First-principles data

Sr6Rh5O15 (R32) by DFT (r2SCAN) → incompressibility 99 GPa
CaV4O8 (C2/m) by r2SCAN+U → incompressibility 88 GPa
SmBi3O6 (Pa-3) by DFT (r2SCAN) → incompressibility 66 GPa
barium zirconate (I4/mcm) by DFT (r2SCAN) → incompressibility 158 GPa
Mg2Rh (I4/mmm) by DFT (r2SCAN) → incompressibility 72 GPa
Ba2YInTe5 (Cmc21) by DFT (r2SCAN) → incompressibility 30 GPa
beryllium nitride (Ia-3) by r2SCAN+rVV10 → incompressibility 228 GPa
lanthanum sulfate (R-3c) by DFT (r2SCAN) → incompressibility 36 GPa
La5Pb3 (P6_3/mcm) by DFT (r2SCAN) → incompressibility 47 GPa
NaSr17Cu18P18 (P-3m1) by DFT (r2SCAN) → incompressibility 72 GPa
Bi3(Se2O5)(SeO3)3F (P21) by DFT (r2SCAN) → incompressibility 31 GPa
alpha-TiCr2 by DFT (r2SCAN) → incompressibility 212 GPa; vs experimental value: TiCr2 (C14, P63/mmc): bulk modulus = 159 GPa